{"compound": "In3P2Sb", "space_group": "P3m1", "method": "PBE+D3(BJ)", "lowest optical phonon at the zone centre (negative if imaginary) [cm⁻¹]": 32.37}